Computed values

Formula  Space group  Functional  Result
PS2  P21, No. 4  r2SCAN+rVV10  stiffness coefficient c46 -1.5 GPa
YPtZn2Al  Imm2, No. 44  r2SCAN  stiffness coefficient c44 45.0 GPa; stiffness coefficient c55 48.2 GPa; stiffness coefficient c66 44.0 GPa
Ag2Cr2SiS6  C2/m  r2SCAN  stiffness coefficient c44 1.1 GPa; stiffness coefficient c55 7.9 GPa; stiffness coefficient c66 50.2 GPa; stiffness coefficient c15 6.4 GPa; stiffness coefficient c25 3.5 GPa; stiffness coefficient c35 31.1 GPa
Sc3Co7B2  R-3m  r2SCAN  stiffness coefficient c11 245 GPa; stiffness coefficient c12 128 GPa; stiffness coefficient c13 110 GPa; stiffness coefficient c33 285 GPa; stiffness coefficient c44 76.0 GPa; stiffness coefficient c14 8.5 GPa
Cr2Mn3C2  C2/c, No. 15  r2SCAN  stiffness coefficient c11 273 GPa; stiffness coefficient c12 67.2 GPa; stiffness coefficient c13 75.2 GPa; stiffness coefficient c22 275 GPa; stiffness coefficient c23 73.8 GPa; stiffness coefficient c33 340 GPa
Sr3In2GeSi  Imm2, No. 44  r2SCAN  stiffness coefficient c11 103 GPa; stiffness coefficient c12 16.6 GPa; stiffness coefficient c13 21.3 GPa; stiffness coefficient c22 66.5 GPa; stiffness coefficient c23 21.5 GPa; stiffness coefficient c33 92.0 GPa
La3CoGe  P21/m, No. 11  r2SCAN  stiffness coefficient c46 3.5 GPa
Pd2AgAs  Cmcm, No. 63  r2SCAN  stiffness coefficient c11 119 GPa; stiffness coefficient c12 115 GPa; stiffness coefficient c13 119 GPa; stiffness coefficient c22 153 GPa; stiffness coefficient c23 110 GPa; stiffness coefficient c33 210 GPa
Fe4RhAu  F-43m, No. 216  r2SCAN  stiffness coefficient c11 257 GPa; stiffness coefficient c12 143 GPa; stiffness coefficient c44 109 GPa
Ti4Nb2Mo  P-1, No. 2  r2SCAN  stiffness coefficient c24 -0.7 GPa; stiffness coefficient c25 -0.9 GPa; stiffness coefficient c26 13.5 GPa; stiffness coefficient c34 -5.0 GPa; stiffness coefficient c35 -0.3 GPa; stiffness coefficient c36 -2.4 GPa
Zr2Ir2In  P4/mbm, No. 127  r2SCAN  stiffness coefficient c11 226 GPa; stiffness coefficient c12 146 GPa; stiffness coefficient c13 131 GPa; stiffness coefficient c33 247 GPa; stiffness coefficient c44 73.2 GPa; stiffness coefficient c66 67.8 GPa
RbS2IO8  C2/m, No. 12  r2SCAN  stiffness coefficient c44 9.2 GPa; stiffness coefficient c55 7.4 GPa; stiffness coefficient c66 4.7 GPa; stiffness coefficient c15 2.6 GPa; stiffness coefficient c25 -3.8 GPa; stiffness coefficient c35 -2.2 GPa
PdRhO4  P21/c  r2SCAN  stiffness coefficient c11 359 GPa; stiffness coefficient c12 179 GPa; stiffness coefficient c13 153 GPa; stiffness coefficient c22 258 GPa; stiffness coefficient c23 154 GPa; stiffness coefficient c33 398 GPa
Ag4NiF7  P-1  r2SCAN+U  stiffness coefficient c24 -6.2 GPa; stiffness coefficient c25 3.0 GPa; stiffness coefficient c26 -9.7 GPa; stiffness coefficient c34 -12.6 GPa; stiffness coefficient c35 7.9 GPa; stiffness coefficient c36 -5.1 GPa
Y3Mg2TiS8  R-3m, No. 166  r2SCAN  stiffness coefficient c11 110 GPa; stiffness coefficient c12 54.9 GPa; stiffness coefficient c13 44.5 GPa; stiffness coefficient c33 113 GPa; stiffness coefficient c44 24.8 GPa; stiffness coefficient c14 6.5 GPa
Ba2SrAs  R3m, No. 160  r2SCAN+rVV10  stiffness coefficient c11 26.7 GPa; stiffness coefficient c12 9.9 GPa; stiffness coefficient c13 5.4 GPa; stiffness coefficient c33 23.7 GPa; stiffness coefficient c44 2.8 GPa; stiffness coefficient c14 -0.7 GPa
Mg2FeWO6  P21/c  r2SCAN+U  stiffness coefficient c46 5.0 GPa
Sr2LaBiO6  C2/m, No. 12  r2SCAN  stiffness coefficient c44 65.9 GPa; stiffness coefficient c55 58.6 GPa; stiffness coefficient c66 18.8 GPa; stiffness coefficient c15 5.2 GPa; stiffness coefficient c25 -12.1 GPa; stiffness coefficient c35 -18.0 GPa
Rb4BeO3  P-1, No. 2  r2SCAN  stiffness coefficient c44 13.6 GPa; stiffness coefficient c55 9.2 GPa; stiffness coefficient c66 16.2 GPa; stiffness coefficient c14 -4.4 GPa; stiffness coefficient c15 -1.9 GPa; stiffness coefficient c16 -1.1 GPa
Ti8VBi2  C2/m, No. 12  r2SCAN  stiffness coefficient c11 145 GPa; stiffness coefficient c12 55.2 GPa; stiffness coefficient c13 58.5 GPa; stiffness coefficient c22 199 GPa; stiffness coefficient c23 71.8 GPa; stiffness coefficient c33 155 GPa
BiMgFe2O6  R3, No. 146  r2SCAN+U  stiffness coefficient c15 6.0 GPa
Ba8PdPt2In  P2/m  r2SCAN  stiffness coefficient c44 8.4 GPa; stiffness coefficient c55 12.6 GPa; stiffness coefficient c66 8.4 GPa; stiffness coefficient c15 0.5 GPa; stiffness coefficient c25 2.9 GPa; stiffness coefficient c35 0.8 GPa
ScPt2  I41/amd, No. 141  r2SCAN  stiffness coefficient c11 282 GPa; stiffness coefficient c12 156 GPa; stiffness coefficient c13 137 GPa; stiffness coefficient c33 271 GPa; stiffness coefficient c44 86.7 GPa; stiffness coefficient c66 115 GPa
La6P3Se2S  C2/m  r2SCAN+rVV10  stiffness coefficient c11 173 GPa; stiffness coefficient c12 27.6 GPa; stiffness coefficient c13 32.4 GPa; stiffness coefficient c22 137 GPa; stiffness coefficient c23 73.6 GPa; stiffness coefficient c33 129 GPa
Pd3Bi  Pmmn  r2SCAN  stiffness coefficient c44 27.6 GPa; stiffness coefficient c55 9.0 GPa; stiffness coefficient c66 30.6 GPa
Ba4Ir3O10  Cmce, No. 64  r2SCAN  stiffness coefficient c44 48.2 GPa; stiffness coefficient c55 48.9 GPa; stiffness coefficient c66 40.1 GPa
NaCu(IO3)3  P-1, No. 2  r2SCAN  stiffness coefficient c44 22.4 GPa; stiffness coefficient c55 19.2 GPa; stiffness coefficient c66 16.7 GPa; stiffness coefficient c14 -0.6 GPa; stiffness coefficient c15 8.8 GPa; stiffness coefficient c16 -1.5 GPa
LaYCo2Si2  P4mm  r2SCAN  stiffness coefficient c11 168 GPa; stiffness coefficient c12 25.1 GPa; stiffness coefficient c13 52.5 GPa; stiffness coefficient c33 71.7 GPa; stiffness coefficient c44 37.6 GPa; stiffness coefficient c66 87.0 GPa
YBi2InO6  P21/c, No. 14  r2SCAN  stiffness coefficient c11 214 GPa; stiffness coefficient c12 95.6 GPa; stiffness coefficient c13 102 GPa; stiffness coefficient c22 226 GPa; stiffness coefficient c23 93.4 GPa; stiffness coefficient c33 193 GPa
La2PdGe3  Imm2, No. 44  r2SCAN  stiffness coefficient c11 97.0 GPa; stiffness coefficient c12 64.7 GPa; stiffness coefficient c13 62.2 GPa; stiffness coefficient c22 142 GPa; stiffness coefficient c23 55.0 GPa; stiffness coefficient c33 178 GPa
SnGeTe3  P-31m  r2SCAN+rVV10  stiffness coefficient c11 61.1 GPa; stiffness coefficient c12 24.9 GPa; stiffness coefficient c13 15.7 GPa; stiffness coefficient c33 33.9 GPa; stiffness coefficient c44 8.5 GPa; stiffness coefficient c15 5.3 GPa
ordered Hf0.5Ti0.5Pt  Amm2, No. 38  r2SCAN  stiffness coefficient c11 307 GPa; stiffness coefficient c12 172 GPa; stiffness coefficient c13 157 GPa; stiffness coefficient c22 206 GPa; stiffness coefficient c23 126 GPa; stiffness coefficient c33 317 GPa